First-principles data

* B on Si's site with added H near the interface of SiO2 on Si0.75Ge0.25(001) strained to Si, 3.5 Å into the Si0.75Ge0.25 from interface 1: r2SCAN (remark: one site in one model; shallow levels aren't counted) stable charge state across the Si₀.₇₅Ge₀.₂₅ band gap 0.00 e